First-principles data

## rhombohedral ZnLaPS [R3̄m, No. 166]
BEEF-vdW results
bulk modulus: 57 GPa

## rhombohedral ordered Ba₀.₈Ca₀.₂Te [R3̄m, No. 166]
PET-OMat-S (machine-learned potential) results
bulk modulus: 29 GPa

## rhombohedral Sn₆AgCo [R3̄, No. 148]
GGA-PBEsol results
bulk modulus: 66 GPa

## trigonal CTi₂ [P3̄m1, No. 164], cell parameters taken from CV₂
SevenNet-0 (machine-learned potential) results
bulk modulus: 358 GPa

## tetragonal Cu₄La₂P₃ [I4̄m2, No. 119]
GGA-PBEsol results
bulk modulus: 106 GPa

## cubic BiSc₃N [Pm3̄m, No. 221], cell parameters taken from Sc₃InN
r²SCAN results
bulk modulus: 118 GPa

## trigonal GaCuNi₃Ca₂Si [P3m1, No. 156]
MACE-MPA-0 (machine-learned potential) results
bulk modulus: 68 GPa

## tetragonal ZnCe₃N [P4/mmm, No. 123], cell parameters taken from La₃ZnN
GGA-PBEsol results
bulk modulus: 33 GPa

## tetragonal PbNi₆Ti [P4/mmm, No. 123]
GGA-PBEsol results
bulk modulus: 189 GPa

## tetragonal Zn₄CsSb₂As [P4/mmm, No. 123]
PET-OMat-S (machine-learned potential) results
bulk modulus: 25 GPa

## YCrPt6 [P4/mmm]
LDA results
bulk modulus: 241 GPa

## Co5Hg [Cmmm]
GGA-PBEsol results
bulk modulus: 198 GPa

## cubic Cu₂Se [Pn3̄m, No. 224]
CHGNet 0.3.0 (machine-learned potential) results
bulk modulus: 83 GPa

## rhombohedral CrLaH₆ [R3̄m, No. 166]
HSE results
remark: not the ground state
bulk modulus: 60 GPa

## MgPt2Ni [P4/mmm], spins ferromagnetic
r²SCAN results
bulk modulus: 182 GPa

## tetragonal Ga₂Pb [I4/mmm, No. 139]
r²SCAN results
bulk modulus: 48 GPa

## rhombohedral CuRbF₆ [R3̄, No. 148]
GGA-PBEsol results
bulk modulus: 17 GPa

## BaRh3Ni2 [P6/mmm]
PET-OMat-S (machine-learned potential) results
bulk modulus: 122 GPa

## tetragonal BiCuSr [P4/nmm, No. 129]
LDA results
bulk modulus: 52 GPa

## tetragonal Ni₂RuAlC [P4/mmm, No. 123]
MACE-MPA-0 (machine-learned potential) results
bulk modulus: 187 GPa

## MoTeSe [Pmn21]
PET-OMat-S (machine-learned potential) results
bulk modulus: 93 GPa

## rhombohedral Zr₂Sc₃N₄ [R3̄m, No. 166]
PET-OMAD-S (machine-learned potential) results
bulk modulus: 165 GPa

## orthorhombic Co₂N [Pbcn, No. 60]
SevenNet-l3i5 (machine-learned potential) results
bulk modulus: 228 GPa

## trigonal PtMgF₆ [P3̄1c, No. 163]
SevenNet-0 (machine-learned potential) results
bulk modulus: 39 GPa

## Hf8Ru3Pd [P4/mmm]
PET-OMat-S (machine-learned potential) results
bulk modulus: 144 GPa

## tetragonal Fe₃RuTa₄ [P4/mmm, No. 123]
r²SCAN results
bulk modulus: 226 GPa

## tetragonal AlInZnTe₄ [I4̄, No. 82]
PET-OMAD-S (machine-learned potential) results
bulk modulus: 29 GPa

## rhombohedral Zn₆HgSe₇ [R3m, No. 160]
GGA-PBEsol results
bulk modulus: 62 GPa

## InAsS3Se [P1]
HSE results
bulk modulus: 16 GPa

## rhombohedral SnIr [R3̄m, No. 166]
optB88-vdW results
bulk modulus: 156 GPa

## orthorhombic Mo₅Ni [Cmmm, No. 65]
r²SCAN results
bulk modulus: 251 GPa

## Hf3Ti3Ge2Si [P-62m]
PET-OMat-S (machine-learned potential) results
bulk modulus: 136 GPa